DFT results

## I-covered Si(100) at 6.8 I atoms/nm², starting from the clean p(2×2) buckled-dimer surface, 1.18 nm² surface cell
r²SCAN+rVV10 results
remark: from a provisional projection
mean ICOHP of the intact back bonds to Si before the modification (surface Si bonded to 1 I of the added atoms): -5.59 eV
mean ICOHP of the intact back bonds to Si after the modification (surface Si bonded to 1 I of the added atoms): -5.26 eV